Calculations on a substitutional Ga impurity at the Al site paired with a substitutional La impurity at the Al site in sapphire (aluminium oxide) (charge +2, spin 1, about C1 symmetry, nucleus: Al with 6 O at 1.78 to 2.24 Å, 6.63 Å from the atom with the most spin) with DD-PBE0 on HSE06 geometries (remark: the isotropic part lacks core polarization) yield a ²⁷Al Fermi contact coupling A_iso of -11.1 MHz and an axial part b of the aluminum-27 hyperfine interaction (A∥ = A_iso + 2b) of -0.18 MHz. Calculations on the ReF6 + HCl → ReClF5 + HF protolysis transition state in the gas phase (doublet reaction channel) with ωB97X-D3(BJ) yield a r(Re–F) for the bond being broken of 2.03 Å, a bond order (Mayer) of the Re–F bond undergoing cleavage of 0.63, a r(H–Cl) for the bond being broken of 1.42 Å, a bond order (Mayer) of the H–Cl bond undergoing cleavage of 0.67, a r_Re–Cl (forming bond) of 2.58 Å and a Re–Cl Mayer bond order (forming bond) of 0.60.